DFT results

- bare cubic TaN(100), distorted, reaction [C6H6N]* + Ta(NMe2)5 → NMe2* + [C6H6N]Ta(NMe2)4* (Ta(NMe2)5 = pentakis(dimethylamido)tantalum) at a full inhibitor layer of aniline (bound by aniline → C6H6N* + ½ H2; 3.9 per nm²), 1.54 nm² cell: rev-vdW-DF2//r2SCAN+rVV10 (remark: not checked against measurements; from a constrained structure, not a true saddle; its electronic state is in doubt; the ideal slab's distortion is peculiar to this cell) transition-state energy (relative to the separated reactants) 7.38 eV, activation barrier (from the adsorbed state) 7.98 eV
- bare TiN(100), reaction [CH3O3S]* + MoO2Cl2 → Cl* + [CH3O3S]MoO2Cl* at a full inhibitor layer of methanesulfonic acid (bound by MeSO3H → CH3SO3* + ½ H2; 5.6 per nm²), 1.78 nm² cell: rev-vdW-DF2//r2SCAN+rVV10 (remark: not checked against measurements; from a constrained structure, not a true saddle) transition-state energy (relative to the separated reactants) 4.28 eV
- clean W(110), reaction [C4H9S]* + HfCpCl3 → Cl* + [C4H9S]Hf(C5H5)Cl2 (HfCpCl3 = trichloro(cyclopentadienyl)hafnium) at a full inhibitor layer of butanethiol (bound by BuSH → C4H9S* + ½ H2; 6.1 per nm²), less one molecule per cell,, simulation cell cross-section 1.48 nm²: rev-vdW-DF2//r2SCAN+rVV10 (remark: not checked against measurements; from a constrained structure, not a true saddle; the reference layer relaxed to a lower form) transition-state energy (relative to the separated reactants) 1.41 eV, activation barrier (from the adsorbed state) 1.84 eV
- a-HfO₂ (6.7 OH/nm²), reaction O-H* + Hf(OiPr)4 → O-Hf(OiPr)3* + iPrOH (Hf(OiPr)4 = tetraisopropoxohafnium) at a full inhibitor layer of bis(dimethylamino)dimethylsilane (bound by SiMe2(NMe2)2 + H* → SiC4H12N* + C2H7N; 1.7 per nm²), less one molecule per cell,, simulation cell cross-section 1.19 nm²: optB88-vdW//r2SCAN+rVV10 (remark: not checked against measurements; one patch of a glass that a learned potential made) transition-state energy (relative to the separated reactants) -1.79 eV, shift of the transition-state energy by the inhibitor (inhibited less uninhibited surface, each at its best site) 0.80 eV, reaction energy (from the separated reactants to the adsorbed products) -2.41 eV, reaction energy (from the separated reactants to the separated products) -1.57 eV
- clean Cu(111), reaction HfCl4 → HfCl3* + Cl* at a full inhibitor layer of imidazole (bound by imidazole → C3H3N2* + ½ H2; 6.1 per nm²), less one molecule per cell,, simulation cell cross-section 1.48 nm²: rev-vdW-DF2//r2SCAN+rVV10 (remark: not checked against measurements) transition-state energy (relative to the separated reactants) 0.74 eV, activation barrier (from the adsorbed state) 1.45 eV, shift of the transition-state energy by the inhibitor (inhibited less uninhibited surface, each at its best site) 1.38 eV, reaction energy (from the separated reactants to the adsorbed products) 0.65 eV
- clean Ru(0001), reaction [C8H17S]* + Ru(EtCp)2 → EtCp* + [C8H17S]Ru(EtCp) (Ru(EtCp)2 = bis(ethylcyclopentadienyl)ruthenium) at a full inhibitor layer of 1-octanethiol (bound by OctSH → C8H17S* + ½ H2; 5.7 per nm²), less one molecule per cell,, simulation cell cross-section 1.57 nm²: r2SCAN+rVV10 (remark: not checked against measurements; a higher saddle may lie on the way; an inhibitor lifts off the surface, over an unknown barrier; from a constrained structure, not a true saddle; includes a rearrangement of the surface; the reference layer relaxed to a lower form; the top may be a constrained point on the way into the layer) transition-state energy (relative to the separated reactants) 2.81 eV, activation barrier (from the adsorbed state) 3.35 eV
- β-Si3N4(0001) with 6.0 OH and 6.0 NH per nm², carrying the product of O-H* + Ru(EtCp)(dmpd) → O-Ru(EtCp)* + Hdmpd, reaction Ru(EtCp)* + H2 → RuH(EtCp)* + H* (with that H on an atom that held the fragment), simulation cell cross-section 1.50 nm²: ωB97M-V//r2SCAN+rVV10 (remark: not checked against measurements; the reference surface relaxed to a lower form; the slab has a lower form) transition-state energy (relative to the separated reactants) 0.76 eV, reaction energy (from the separated reactants to the adsorbed products) -0.07 eV
- hydroxylated wz-ZnO(0001) slab with a bridging OH surface density of 5.6 nm⁻², reaction Ru(EtCp)2 → Ru(EtCp)* + EtCp* (Ru(EtCp)2 = bis(ethylcyclopentadienyl)ruthenium) at a full inhibitor layer of (dimethylamino)trimethylsilane (bound by SiMe3(NMe2) + H* → SiC3H9* + C2H7N; 2.8 per nm²), simulation cell cross-section 1.44 nm²: optB88-vdW//r2SCAN+rVV10 (remark: not checked against measurements; from a constrained structure, not a true saddle; other bonds change too; the polar slab has an unscreened field) transition-state energy (relative to the separated reactants) 5.21 eV, activation barrier (from the adsorbed state) 5.87 eV, shift of the transition-state energy by the inhibitor (inhibited less uninhibited surface, each at its best site) 4.87 eV
- α-cristobalite SiO₂(101) with 4.9 Q³ silanols per nm², reaction O-H* + MoCl5 → O-MoCl4* + HCl, simulation cell cross-section 1.63 nm²: optB88-vdW//r2SCAN+rVV10 (remark: r2SCAN+rVV10 missed its lab check on barriers; a lower path may exist; a proton moves first, over the path's highest saddle) transition-state energy (relative to the separated reactants, after a proton's move) -1.03 eV, transition-state energy of a proton's move on adsorption (relative to the separated reactants) -0.48 eV
- a-Al₂O₃ (7.2 OH/nm²), reaction O-[C6H12BO2]* + MoCl5 → O-MoCl4* + [C6H12BO2]Cl at a full inhibitor layer of pinacolborane (bound by HBpin + H* → BC6H12O2* + H2; 2.7 per nm²), less one molecule per cell,, simulation cell cross-section 1.11 nm²: rev-vdW-DF2//r2SCAN+rVV10 (remark: not checked against measurements; an unconfirmed saddle; one patch of a glass that a learned potential made; the slab has a lower form) transition-state energy (relative to the separated reactants) -0.13 eV, activation barrier (from the adsorbed state) 0.94 eV
- clean Ta(110), reaction HfCl4 → HfCl3* + Cl* at a full inhibitor layer of aniline (bound by aniline → C6H6N* + ½ H2; 2.4 per nm²), simulation cell cross-section 1.23 nm²: optB88-vdW//r2SCAN+rVV10 (remark: not checked against measurements; an unconfirmed saddle) transition-state energy (relative to the separated reactants) -0.25 eV, activation barrier (from the adsorbed state) 0.66 eV, shift of the transition-state energy by the inhibitor (inhibited less uninhibited surface, each at its best site) 2.50 eV
- clean Ir(111), reaction Ru(tmm)(CO)3 → C7H5O3Ru* + H* (by C-H scission; Ru(tmm)(CO)3 = tricarbonyl(trimethylenemethane)ruthenium) at a full inhibitor layer of aniline (bound by aniline → aniline*; 1.3 per nm²), simulation cell cross-section 1.59 nm²: r2SCAN+rVV10 (remark: not checked against measurements; other bonds change too) transition-state energy (relative to the separated reactants) -3.10 eV, shift of the transition-state energy by the inhibitor (inhibited less uninhibited surface, each at its best site) -0.12 eV, reaction energy (from the separated reactants to the adsorbed products) -3.64 eV
- W native oxide, modeled as a-WO₃ with 4.1 OH/nm², reaction MoCl5 → MoCl4* + Cl* at a full inhibitor layer of ethanol (bound by EtOH + OH* → C2H5O* + H2O; 3.4 per nm²), simulation cell cross-section 1.46 nm²: rev-vdW-DF2//r2SCAN+rVV10 (remark: not checked against measurements; one patch of a glass that a learned potential made) transition-state energy (relative to the separated reactants) -0.72 eV, activation barrier (from the adsorbed state) 0.14 eV, shift of the transition-state energy by the inhibitor (inhibited less uninhibited surface, each at its best site) -0.17 eV, reaction energy (from the separated reactants to the adsorbed products) -0.98 eV
- clean Rh(111), reaction MoCl5 → MoCl4* + Cl* at a full inhibitor layer of butanethiol (bound by BuSH → C4H9S* + ½ H2; 7.0 per nm²), less one molecule per cell,, simulation cell cross-section 0.99 nm²: r2SCAN+rVV10 (remark: not checked against measurements; an inhibitor lifts off the surface, over an unknown barrier; includes a rearrangement of the surface; r2SCAN+rVV10's magnetism here may be an artefact; the inhibitors move aside, over an unknown barrier; the reference layer relaxed to a lower form; the top may be a constrained point on the way into the layer) transition-state energy (relative to the separated reactants) 1.66 eV, shift of the transition-state energy by the inhibitor (inhibited less uninhibited surface, each at its best site) 6.59 eV
- bare C54-TiSi2(001), reaction Ru(acac)3 → C15H20O6Ru* + H* (by C-H scission; Ru(acac)3 = tris(acetylacetonato)ruthenium), 1.57 nm² cell: rev-vdW-DF2//r2SCAN+rVV10 (remark: r2SCAN+rVV10 missed its lab check on barriers; crowded by its periodic images; other bonds change too; the slab has a lower form) transition-state energy (relative to the separated reactants) -5.37 eV
- hydroxylated hexagonal La₂O₃(0001) slab with a surface OH concentration of 10.0 nm⁻², reaction [C4H9S]* + Ru(EtCp)2 → EtCp* + [C4H9S]Ru(EtCp) (Ru(EtCp)2 = bis(ethylcyclopentadienyl)ruthenium) at a full inhibitor layer of butanethiol (bound by BuSH + OH* → C4H9S* + H2O; 5.8 per nm²), less one molecule per cell,, simulation cell cross-section 1.20 nm²: HSE06-D3(BJ)//r2SCAN+rVV10 (remark: not checked against measurements; from a constrained structure, not a true saddle; other bonds change too; the slab has a lower form; the surface has many forms, and lower ones may exist) transition-state energy (relative to the separated reactants) 5.60 eV, activation barrier (from the adsorbed state) 6.40 eV
- amorphous Ta₂O₅ at an OH density of 4.7 nm⁻², with the O-Ru(C₅H₅)* product of RuCp2 + O-H* → O-Ru(C₅H₅)* + CpH, reaction Ru(C5H5)* + H2 → RuH* + CpH, simulation cell cross-section 1.27 nm²: rev-vdW-DF2//r2SCAN+rVV10 (remark: not checked against measurements; from a constrained structure, not a true saddle; one patch of a glass that a learned potential made; the reference surface relaxed to a lower form; the slab has a lower form) transition-state energy (relative to the separated reactants) 0.36 eV
- native cobalt oxide, modelled as wurtzite CoO(0001) with 5.7 bridging OH/nm², reaction O-H* + MoO2Cl2 → O-MoO2Cl* + HCl at a full inhibitor layer of acetylacetone (enol) (bound by Hacac + OH* → C5H7O2* + H2O; 2.8 per nm²), less one molecule per cell,, simulation cell cross-section 1.40 nm²: rev-vdW-DF2//r2SCAN+rVV10 (remark: not checked against measurements; from a constrained structure, not a true saddle; other bonds change too; the true top may be higher; this method nearly closes the oxide's gap) transition-state energy (relative to the separated reactants) -1.85 eV, shift of the transition-state energy by the inhibitor (inhibited less uninhibited surface, each at its best site) -0.58 eV